Cd<sub>2</sub>SSe (#160) was studied in r2SCAN meta-GGA, where its lattice constant a equals 4.244 Å and its lattice constant c equals 83.29 Å. Within r2SCAN meta-GGA, Ag3TeSe3Br (R3m) is found to have a lattice constant a of 8.163 Å and a lattice constant c of 11.90 Å. Within r2SCAN meta-GGA, Pt<sub>2</sub>CuZn (#123) is found to have a lattice constant a of 3.966 Å and a lattice constant c of 3.509 Å. The point defect Sn<sub>Se</sub> (next to 1 Ti and 2 Zr) in ZrTiSe<sub>4</sub> (#10) (site fraction 1/16) was studied in r²SCAN+rVV10, where its lattice constant a equals 6.299 Å, its lattice constant b equals 3.625 Å, its lattice constant c equals 6.294 Å, its mean distance from the doped site to its 3 nearest neighbours equals 2.918 Å and its change in volume per atom equals 0.486 %. Within r2SCAN meta-GGA, the point defect Br<sub>Te</sub> (site 4 of 4) in HgZn<sub>3</sub>Te<sub>4</sub> (#160) (site fraction 1/16) is found to have a lattice constant a of 4.406 Å, a lattice constant c of 43.51 Å, a mean distance from the doped site to its 4 nearest neighbours of 2.792 Å and a change in volume per atom of 0.861 %. The point defect Al<sub>N</sub> in CuBC<sub>4</sub>N<sub>4</sub> (copper(I) tetracyanoborate) (#215) (site fraction 1/16) was studied in HSE06 hybrid DFT, where its lattice constant a equals 5.517 Å, its mean distance from the doped site to its nearest neighbour equals 1.884 Å and its change in volume per atom equals 4.212 %. Within DFT (PBEsol), MoAl<sub>12</sub> (#204) is found to have a lattice constant a of 7.536 Å. In the lab, it shows a = 7.582 Å (cubic). Within r2SCAN meta-GGA, Fe<sub>6</sub>Co<sub>3</sub>Pt<sub>4</sub>Ni<sub>3</sub> (#65) is found to have a lattice constant a of 7.309 Å, a lattice constant b of 7.368 Å and a lattice constant c of 7.452 Å.